DFT results

HSE06 hybrid DFT predicts that MgSc$_{3}$O [Pm$\bar{3}$m, #221] (+1.5% shear strain between [110] and [001]) has a calculated band-gap energy of 0.00 eV.
r²SCAN0 gives CaMgTe2 [R-3m] a calculated band-gap energy of 3.36 eV.
B3LYP gives Ca$_{2}$LaTaO$_{6}$ [R$\bar{3}$, #148] a calculated band-gap energy of 5.68 eV.
r²SCAN0 predicts that Ag2ZnSnSe3S [Cm] has a calculated band-gap energy of 1.76 eV.
DFT-LDA predicts that Nb$_{5}$Ru [P4/mmm, #123] (+1.6% uniaxial strain along [100]) has a calculated band-gap energy of 0.00 eV.
HSE06 hybrid DFT gives In$_{2}$AlN$_{2}$As [P3m1, #156] a calculated band-gap energy of 0.00 eV.
HISS+SOC predicts that Al$_{3}$PSb$_{2}$ [P3m1, #156] (on the lattice of Ga3PSb2) has a calculated band-gap energy of 0.81 eV.
evGW0@r²SCAN gives TiRuTe [F$\bar{4}$3m, #216] (on the lattice of ZrRuTe) a calculated band-gap energy of 0.65 eV.